We ran transition-state theory on r²SCAN+rVV10 on the reaction Si-O + H2O → Si-OH + H-O of one molecule with one Si-O bond in carbon-doped oxide (SiCOH) with two CH3 for every three Si (amorphous Si27C18O45H54 model) (one bond selected for low E_TS, r = 1.63 Å, CN(attacked Si) = 4 O, CN(leaving O) = 2 Si, θ(Si–O–Si) = 126°) (remark: not checked against measurements; the glass is a bond-switching model; may be several orders of magnitude too high; no tunnelling or back reaction) and found that its log10 of the reaction rate constant k in s⁻¹ at 25 °C, starting from the molecular precursor state beside the bond is -9.0 and its reaction rate per bond at 25 °C in equilibrium with a gas reservoir at 1 bar (log10 of the value in s⁻¹) is -9.2. When Cr at an interstitial site in α-aluminum(III) oxide in R-3c, rhombohedral is calculated with r²SCAN with HSE06 band edges (remark: a lower state may be missing; a further charge may be stable), the lowest stable defect charge state is 0.00 e. We ran LDA on ZrO2:Al,Ti (antipolar Pbca, Al = 12.5% of cations, Ti = 6.25% of cations, compensating V_O = 3.12% of O sites) (zero pressure, one Zr26Al4Ti2O62 SQS) (remark: not checked against measurements) and found that its computed E_gap (counting any defect levels) is 2.9 eV. We ran rev-vdW-DF2//r²SCAN+rVV10 on the reaction Ta(NMe2)5 → C10H29N5Ta* + H* (by C-H scission; Ta(NMe2)5 = pentakis(dimethylamido)tantalum) at a full inhibitor layer of acetic acid (bound by AcOH → C2H3O2* + ½ H2; 6.7 per nm²), less one molecule per cell, on bare Cu(111) surface (1.48 nm² supercell) (remark: not checked against measurements; the inhibitors move aside, over an unknown barrier) and found that its transition-state energy referenced to the reactants at infinite separation is 1.32 eV, its activation barrier relative to the adsorbed state is 1.97 eV, its ΔE_TS = E_TS(with inhibitor) − E_TS(without inhibitor), best site on each surface is 1.65 eV and its reaction energy from the separated reactants to the adsorbed products is -0.18 eV. We ran harmonic transition-state theory on optB88-vdW//rev-vdW-DF2 on the reaction Ir(hfac)(CO)2* → Ir(CF3C(O)CC(CF3)O)(CO)2* + H* on Ir(211) (hfac: hexafluoroacetylacetonate) (remark: the same calculation in rev-vdW-DF2 missed its lab check on barriers) and found that its log10 of the forward rate coefficient in s⁻¹ at 200 °C is -2.6, its log10 of the forward rate coefficient in s⁻¹ at 300 °C is 0.2, its log10 of the forward rate coefficient in s⁻¹ at 400 °C is 2.2, its log10 k_b (s⁻¹ per site, unit coverages) at 300 °C is -0.9 and its log₁₀ of the surface reaction probability per collision from the gas phase at 300 °C is 0.0. When BaCu2P4 in Fddd, orthorhombic (relaxed using the r2SCAN functional, a the shortest axis and c the longest) is calculated with PBEsol + Boltzmann transport with a constant mean free path (remark: the same calculation in r2SCAN missed its lab check), the initial slope dρ_H/dB of the ordinary Hall resistivity for B ∥ a at 295 K (negative if electron-like) is 2.78 ×10⁻¹⁰ m³/C, the ordinary Hall coefficient R_0 at 295 K in a weak field parallel to b (negative for electron-like carriers) is -0.093 ×10⁻¹⁰ m³/C, the low-field ordinary R_H (295 K, H ∥ c) is 19.8 ×10⁻¹⁰ m³/C and the direction-averaged ordinary low-field Hall coefficient R_H at 295 K (negative for electrons) is 7.51 ×10⁻¹⁰ m³/C. We ran r2SCAN on hydrogen interstitial (H_i) in amorphous Ga-Zn oxide with Ga:Zn = 1:5 (avg. over sites) (remark: a learned potential made the glass; not checked against measurements) and found that its lowest single-hop oxygen-to-oxygen proton migration barrier, charge +1 is 0.75 eV and its lowest barrier for a single H hop between metal atoms, charge state -1 is 0.79 eV. We ran HSE06-D3(BJ)//r²SCAN+rVV10 with a ωB97M-V cluster correction on the etch step (*Ge)3GeH + HF(g) + HF(g) → (*Ge)3GeF + HF(g) + H2(g) (HF replacing H, with a second HF as the proton's relay) on Ge(111), with one H on each top Ge atom (1.25 nm² cell) (remark: not checked against measurements) and found that its co-adsorption energy of the two reactant molecules (negative if bound) is -0.43 eV, its ΔE_rxn with reactants and products at infinite separation is -0.31 eV, its relative energy of the adsorbed product state (separated reactants = 0) is -0.77 eV and its ΔE for desorbing both volatile reaction products is 0.46 eV. We ran r²SCAN+rVV10 on a free-standing (001) film of 6 cation layers cut from anatase (I41/amd) TiO2 (2×2 cell, with 3 × (O replaced by NH) on each face per 57 Å² cell) (remark: not checked against measurements) and found that its distance between cation planes 1 and 2, counting inward from the surface (average of top and bottom faces) is 2.304 Å, its distance between cation planes 2 and 3, counting inward from the surface (average of top and bottom faces) is 2.379 Å and its distance between cation planes 3 and 4, counting inward from the surface (average of top and bottom faces) is 2.387 Å. We ran ωB97X-D3(BJ) on the gas-phase reaction CoCp(CO) + Si(NH2)(OSiH3)3 → CoH(NHSi(OSiH3)3)Cp(CO) (second reactant: a molecular model of an amino group on oxide; surface modeled: silicon oxynitride) and found that its change in entropy from reactants to products at 298 K and 1 bar is -232.4 J/(mol K) and its change in zero-point energy on reaction is 3.4 kJ mol⁻¹. We ran B2GP-PLYP-D3(BJ)//ωB97X-D3(BJ) on gaseous Mg(iPr-amd)2 (name: bis(N,N'-diisopropylacetamidinato)magnesium) (remark: not checked against measurements) and found that its ionisation energy (vertical) is 7.11 eV and its adiabatic IE is 6.87 eV. When the elementary step Mo(CO)6* + * → Mo(CO)5* + CO* on tetragonal MoSi2(112) with Si termination is calculated with optB88-vdW//rev-vdW-DF2 (remark: the same calculation in rev-vdW-DF2 missed its lab check), the barrier height from the adsorbed reactant to the transition state is 0.71 eV and the saddle-point energy with respect to the gaseous reactant is 0.07 eV. When Ru at an interstitial site in diamond (carbon) (atoms exchanged with reservoirs of the pure elements) is calculated with HSE06 (remark: a lower state may be missing; a hybrid suits this metal reservoir poorly; not checked against measurements), the formation energy E_f of the defect with charge +2 for a Fermi level at the top of the valence band is 16.00 eV. When an isolated neutral Hf–Hf atom pair (lowest-lying electronic state obtained) is calculated with scalar-relativistic r²SCAN, the E(next) − E(lowest) for the electron configurations found at R = 2 Å is 0.05 eV and the E(next) − E(lowest) for the electron configurations found at R = 2.2 Å is 0.36 eV. When P on the Ga site in alpha-gallium mononitride (at the chemical-potential limit giving the lowest formation energy, Δμ(P) = -0.78 eV, Δμ(Ga) = -0.27 eV (elemental references)) is calculated with r²SCAN with HSE06 band edges (remark: not checked against measurements), the formation energy E_f of the defect with charge +2 for a Fermi level at the top of the valence band is -2.44 eV and the defect formation energy at mid-gap is 0.77 eV. When an O atom (bonded to 1 Ga and 3 Zn; 2.63 Å from the defect) at interstitial H (charge -1; as H on metal; nearest metals Ga at 1.6 Å, Zn at 2.0 Å, Ga at 2.7 Å, Ga at 2.8 Å and Zn at 3.0 Å) in amorphous InGaZnO4 cooled from the melt at 3 K/ps is calculated with LAK on r²SCAN geometries (remark: such values missed their lab check; a learned potential made the glass; usually not the lowest form at this charge), the C_Q (e²qQ/h) of ¹⁷O is 2.53 MHz.